Calculated properties

* FeCo2Pb (Fm-3m), using the FeCo2Ga cell parameters: HISS magnetic moment 1.50 μB per atom
* Ti2Cr2CN3 (Cmm2), uniaxial [001] strain of +1.5%, laterally clamped: DFT (PBEsol) magnetic moment 0.00 μB per atom
* BaVMnP2 (I-4m2), -1.5% biaxial strain parallel to (001): DFT (PBEsol) (remark: doubtful) magnetic moment 0.21 μB per atom
* HfZrMoTiO8 (P222), +0.8% axial strain in the [010] direction: mTASK magnetic moment 0.17 μB per atom
* Fe2CoNi3 (P2/m): hybrid DFT (HSE06) magnetic moment 1.73 μB per atom
* MnNi3Ga2 (P-3m1), 120° spin spiral: DFT (PBEsol) magnetic moment 0.00 μB per atom
* Hf2Ir2Co2GaAl (P-4m2), -2.4% biaxial (001) strain at constant perpendicular cell length: DFT (r2SCAN) (remark: doubtful) magnetic moment 0.25 μB per atom
* MnCo2Ni (I-4m2): DFT (r2SCAN) magnetic moment 1.95 μB per atom
* Sr2FeMoS6 (Fm-3m): r2SCAN+rVV10 (remark: doubtful) magnetic moment 0.36 μB per atom
* La2MnZnAs2O2 (P-4m2): TM magnetic moment 0.00 μB per atom
* Mn2HfTeO8 (Cmmm): hybrid DFT (HSE06) magnetic moment 0.50 μB per atom
* MnPtNi2N (P4/mmm), UUD spin structure: hybrid DFT (HSE06) magnetic moment 0.52 μB per atom
* Fe4Al (I4/m): DFT (PBEsol) magnetic moment 1.69 μB per atom
* PuCo3 (R-3m): DFT (LDA) (remark: doubtful) magnetic moment 0.45 μB per atom
* VAg8 (I4/mmm), AFM, alternating (101) planes: DFT (r2SCAN) magnetic moment 0.00 μB per atom
* WCo2 (Fd-3m), spins ferromagnetic: TM magnetic moment 0.29 μB per atom
* V3Te4 (C2/m), +3% shear, axes [100] and [010]: DFT (PBEsol) magnetic moment 0.29 μB per atom
* MoCo3 (P4/mmm): DFT (PBEsol) magnetic moment 0.89 μB per atom
* Ta2Mn4FeIr (Pm): DFT (LDA) (remark: not the ground state) magnetic moment 0.56 μB per atom
* Rb2NaFeBr6 (Fm-3m): DFT (PBEsol) (remark: not the ground state) magnetic moment 0.50 μB per atom
* C10H8Br2F2Sb2Ni (P-1), using the C10H8Br2F2Sb2Pt cell parameters: r2SCAN+rVV10 magnetic moment 0.08 μB per atom
* O (P41212): HSE06+D3(BJ) magnetic moment 1.00 μB per atom
* U2RhC2 (I4/mmm): DFT (r2SCAN) magnetic moment 0.54 μB per atom
* D019 Mn3Ga: DFT (PBEsol) magnetic moment 0.76 μB per atom; vs observed: saturation moment per atom 0.015 μB (Ni3Sn type (D0_19), 0 K, from saturation magnetization)
* Co2Pt7 (P-31m): r2SCAN+SOC magnetic moment 0.69 μB per atom
* Ni3AuCu2 (P6/mmm): EV93 (remark: doubtful) magnetic moment 0.20 μB per atom
* Ba2CaRuO6 (I4/m): DFT (LDA) (remark: not the ground state) magnetic moment 0.16 μB per atom
* La2YMn4Sn4 (Immm), at 6 GPa: DFT (PBEsol) (remark: not the ground state) magnetic moment 1.05 μB per atom
* Ni (R-3m): DFT (LDA) magnetic moment 0.60 μB per atom; vs observed: Ni (fcc, Fm-3m): saturation moment per atom 0.616 μB (ground state, T = 0)
* Mn3CoGa4 (P4/mmm), +2% biaxial strain parallel to (110): DFT (PBEsol) magnetic moment 0.90 μB per atom
* PtNi8 (I4/mmm), magnetic ordering: ferromagnetic: N12 magnetic moment 0.55 μB per atom
* Y3MnAl3Si2 (P-62m): PBEsol+SOC magnetic moment 0.22 μB per atom